Simulation summary

[DFT (r2SCAN)] amorphous InGaZnO4 of low density (5.24 g/cm³), O atom (of a hydroxyl; neighbours Ga at 1.93 Å (which has 3 O), In at 2.09 Å (5 O), In at 2.62 Å (6 O); H at 1.012 Å; 1.01 Å from the defect) at interstitial H (charge -1; as a hydroxyl; nearest metals Ga at 2.5 Å, In at 2.6 Å, In at 2.8 Å, In at 2.8 Å and In at 3.1 Å) (remark: such values missed their lab check; a learned potential made the glass; metals trap two of the electrons, and in HSE06 such forms are almost never as stable as charge +1): quadrupole coupling C_Q of ¹⁷O = 5.12 MHz, field-gradient asymmetry η = 0.65
[HISS + transition-state theory with r2SCAN prefactors] O-site vacancy in amorphous quaternary In–Ga–Zn–O, In:Ga:Zn = 1:4:1, simulation cell of 174 atoms, sample ID 8 (remark: a learned potential made the glass; not checked against measurements): log10 of the defect's diffusivity in cm²/s (at 100 °C, Fermi level at the conduction band minimum, with trapping at charge 0) = -33.4, log10 of the defect's diffusivity in cm²/s (at 200 °C, Fermi level at the conduction band minimum, with trapping at charge 0) = -26.4, log10 of the defect's diffusivity in cm²/s (at 300 °C, Fermi level at the conduction band minimum, with trapping at charge 0) = -21.8, log10 of the defect's diffusivity in cm²/s (at 400 °C, Fermi level at the conduction band minimum, with trapping at charge 0) = -18.6
[r2SCAN-D4//ωB97X-D3(BJ)] the gas-phase dissociative ionization e⁻ + Sb(NMe2) → Sb⁺ + NMe2 + 2 e⁻ (remark: not checked against measurements; a ground state's spin is unsure; an atom's spin-orbit lowering may be too small): thermochemical threshold energy at 0 K = 10.64 eV
[ωB97M-V/SMD//B3LYP-D4] third transition state in the aqueous cleavage of the Si-O bond of Si(OH)2F-OSi(OH)3 (a cluster model of SiO2) by water (helped by acetic acid), 3 further explicit waters, etchant at 1 mol/L, associative path; at this point: Si-O breaks: Si-O Wiberg bond order (bond to the leaving group) = 0.19, intrinsic atomic orbital charge on the central Si = 1.97 e, intrinsic atomic orbital charge on the leaving O = -0.88 e
[r2SCAN+rVV10] one Na atom on free-standing pristine monolayer 1H-MoS2, at 6% biaxial tension (remark: not checked against measurements): barrier to pass through the sheet from where it lands = 4.37 eV
[HSE06 on r2SCAN+rVV10 geometries] α-PbO₂-type TiO₂ with 2 La and 1 Mo both substituting for Ti per 8 formula units, minimum-energy configuration among those examined, symmetry P1, at zero applied stress (remark: not checked against measurements; the α-PbO2-type cell is partly reconstructed; the α-PbO2-type cell's phonons weren't tested): calculated band gap = 3.6 eV
[DFT (r2SCAN)] amorphous mixed oxide of indium, gallium and zinc in the atomic proportions 3:2:1, O atom (neighbours In at 2.06 Å (which has 6 O), In at 2.07 Å (4 O), In at 2.21 Å (6 O); 3.05 Å from the defect) at an O vacancy holding one H (charge 0; as H on metal; the missing O was bonded to 2 In, 1 Ga and 1 Zn; nearest metals Ga at 1.9 Å, In at 2.4 Å, Zn at 2.5 Å, In at 2.6 Å and In at 3.6 Å) (remark: not checked against measurements; a learned potential made the glass; it may ionize in a larger cell; this form is never the stable one in HSE06): isotropic ¹⁷O hyperfine coupling = -45.8 MHz, principal ¹⁷O hyperfine value (smallest in size) = -30.6 MHz, principal ¹⁷O hyperfine value (middle in size) = -31.0 MHz, principal ¹⁷O hyperfine value (largest in size) = -75.7 MHz
[r2SCAN + a Boltzmann size-effect model] orthorhombic palladium monosilicide, (001) surface orientation, in-plane transport direction orthogonal to [010], no grain boundaries, purely diffuse surface scattering (remark: not checked against measurements; its bulk resistivity comes from a calculation that missed its lab check): thin-film resistivity at 295 K (5 nm thick) = 17.4 μΩ cm, thin-film resistivity at 295 K (10 nm thick) = 14.9 μΩ cm, thin-film resistivity at 295 K (20 nm thick) = 13.5 μΩ cm
[r2SCAN with spin–orbit coupling + Boltzmann transport with a constant mean free path] orthorhombic CaIrSn₂ [#63], relaxed using the r2SCAN functional, a the shortest axis and b the longest (remark: not checked against measurements): transverse orbital magnetoresistance Δρ/ρ (averaged over three axes, with field times mean free path at 100 T nm) = 1.7 %, transverse orbital magnetoresistance Δρ/ρ (averaged over three axes, with field times mean free path at 1000 T nm) = 42 %, longitudinal orbital magnetoresistance Δρ/ρ (averaged over three axes, with field times mean free path at 100 T nm) = 0.37 %, longitudinal orbital magnetoresistance Δρ/ρ (averaged over three axes, with field times mean free path at 1000 T nm) = 8.1 %
[rev-vdW-DF2] surface reaction CH₃C_ads → CH₃_ads + C_ads at the Al-terminated (110) surface of Al₃Ta (remark: this method missed its lab check): activation barrier from the adsorbed reactant = 1.97 eV
[RPBE//rev-vdW-DF2] surface reaction acac(ads) + O(ads) → CH₃C(O)CHC(CH₂)O(ads) + OH(ads) on Cu(111), acac: acetylacetonate (remark: not checked against measurements): reaction energy (each species adsorbed separately) = 0.36 eV
[harmonic transition-state theory on rev-vdW-DF2] dissociation of adsorbed Al(CH₃CH(CH₂)CH₃)3 into adsorbed Al(CH₃CH(CH₂)CH₃)2 and CH₃CH(CH₂)CH₃ on Al/Ir-terminated IrAl(110) (remark: this method missed its lab check on barriers; no saddle, as the path falls straight to the products): log10 of the forward rate constant in s⁻¹ (200 °C) = 12.7, log10 of the forward rate constant in s⁻¹ (300 °C) = 12.7, log10 of the forward rate constant in s⁻¹ (400 °C) = 12.7, log10 of the backward rate constant in s⁻¹ (300 °C, per site at unit coverages) = 3.4, log10 of the reaction probability per collision from the gas (300 °C) = 0.0
[harmonic transition-state theory on r2SCAN+rVV10//rev-vdW-DF2] reaction RuO(chd)* → Ru(chd)* + O* on Ru(10-15), chd: 1,3-cyclohexadiene (remark: the same calculation in rev-vdW-DF2 missed its lab check on barriers): log10 of the forward rate constant in s⁻¹ (200 °C) = 5.3, log10 of the forward rate constant in s⁻¹ (300 °C) = 6.8, log10 of the forward rate constant in s⁻¹ (400 °C) = 7.9, log10 of the backward rate constant in s⁻¹ (300 °C, per site at unit coverages) = 1.9
[r2SCAN+rVV10] monoclinic (P21/c) Hf0.5Zr0.5O2 with Ti on 18.8% of the cation sites, stress-free, one quasi-random Hf13Zr13Ti6O64 cell: mean static permittivity (at fixed strain) = 21.5, lowest principal static permittivity (at fixed strain) = 16.6, middle principal static permittivity (at fixed strain) = 22.4, highest principal static permittivity (at fixed strain) = 25.4
[ωB97M-V/SMD//B3LYP-D4] the aqueous cleavage of the Ge-O bond of Ge(OH)2F-OSiH3 (a cluster model of SiGe's oxide) by HF2⁻, 3 further explicit waters, etchant at 1 mol/L, associative path (remark: this method missed its lab check; the change with temperature is unreliable): Gibbs energy barrier at 80 °C (largest rise from the reactants or any minimum reached first) = 31.4 kJ/mol, log10 of the Eyring rate per bond in s⁻¹ (80 °C, 1 mol/L of etchant) = 8.2
[LAK on r2SCAN geometries] In₂O₃ in the amorphous phase, In atom (bonded to 4 O; 2.65 Å from the defect) at an O vacancy (charge 0; the missing O was bonded to 3 In; nearest metals In at 1.7 Å, In at 2.0 Å, In at 2.6 Å, In at 3.8 Å and In at 3.8 Å) (remark: such values missed their lab check, which had only other elements; a learned potential made the glass; it may ionize in a larger cell): quadrupole coupling C_Q of ¹¹⁵In = 392 MHz